Simulation summary

Q: What does PBE0@PBE give for cristobalite-type BPO$_{4}$ [I$\bar{4}$]?
A: The calculated E$_{g}$ is 10.2 eV.

Task: estimate the DFT-PBEsol result for cubic titanium aluminum germanide (Ti$_{3}$AlGe) [Pm$\bar{3}$m] (remark: without LO-TO splitting).
Answer: top zone-centre optical mode 495 cm^-1